DFT results

Formula & Space group & Method & Result \\
\hline
GaSe$_{3}$Y$_{4}$ & Pm-3m & r2SCAN+rVV10 & elongation of the equilibrium shape 1; flatness of the equilibrium shape 1; share of the equilibrium shape on its main form of face 100 %; mean surface energy of the equilibrium shape 0.846 J/m²; formation energy of a 5 nm particle -1.596 eV per atom \\
ScZn$_{2}$ & P6$_{3}$/mmc & r²SCAN & elongation of the equilibrium shape 1.05; flatness of the equilibrium shape 1; share of the equilibrium shape on its main form of face 39 %; mean surface energy of the equilibrium shape 1.42 J/m²; formation energy of a 5 nm particle -0.207 eV per atom; sphericity of the equilibrium shape 0.97 \\
Ca$_{2}$N$_{3}$Tc & C2/c & r²SCAN & elongation of the equilibrium shape 1.19; flatness of the equilibrium shape 1.32; share of the equilibrium shape on its main form of face 20 %; mean surface energy of the equilibrium shape 0.909 J/m²; formation energy of a 5 nm particle -0.784 eV per atom; sphericity of the equilibrium shape 0.90 \\
Ge$_{5}$La$_{3}$ & Fdd2 & r²SCAN & elongation of the equilibrium shape 1.01; flatness of the equilibrium shape 1.113; share of the equilibrium shape on its main form of face 32 %; mean surface energy of the equilibrium shape 0.81 J/m²; formation energy of a 5 nm particle -0.695 eV per atom; sphericity of the equilibrium shape 0.95 \\
NZn$_{3}$Zr$_{3}$ & Fd-3m & r²SCAN & elongation of the equilibrium shape 1; flatness of the equilibrium shape 1; mean surface energy of the equilibrium shape 1.892 J/m²; formation energy of a 5 nm particle -0.621 eV per atom; sphericity of the equilibrium shape 0.98 \\
Ca2LaZn & I4/mmm & r2SCAN+rVV10 & elongation of the equilibrium shape 1; flatness of the equilibrium shape 1.21; share of the equilibrium shape on its main form of face 24 %; mean surface energy of the equilibrium shape 0.773 J/m²; formation energy of a 5 nm particle 0.058 eV per atom; sphericity of the equilibrium shape 0.94 \\
Sr7In3O2 & Cmmm & r²SCAN & elongation of the equilibrium shape 1.04; flatness of the equilibrium shape 1.08; share of the equilibrium shape on its main form of face 22 %; mean surface energy of the equilibrium shape 0.643 J/m²; formation energy of a 5 nm particle -1.162 eV per atom; sphericity of the equilibrium shape 0.94 \\
Sr2Ni2GeN & Immm & r2SCAN+rVV10 & elongation of the equilibrium shape 1.15; flatness of the equilibrium shape 1.24; share of the equilibrium shape on its main form of face 39 %; mean surface energy of the equilibrium shape 1.07 J/m²; formation energy of a 5 nm particle -0.449 eV per atom; sphericity of the equilibrium shape 0.93 \\